Simulation summary

InGa2N3 (space group Cmc21), (110) surface, ending in InGaN over N | r2SCAN | computed band gap energy at the crystal face: 1.39 eV
fluorite thorium dioxide, (110) slab, terminated by half a plane of ThO2, with ThO2 beneath | r2SCAN | computed band gap energy at the crystal face: 4.17 eV
Cu2 O14 Sr9 Zn4 (space group C2/m, No. 12), (20-1) slab, terminated by half a plane of Sr, with SrZn beneath | r2SCAN | computed band gap energy at the crystal face: 1.71 eV
Ge1 S2 Se2 Sr2 (space group Ama2, No. 40), (010) slab, terminated by half a plane of Sr, with S beneath | r²SCAN+rVV10 | computed band gap energy at the crystal face: 2.47 eV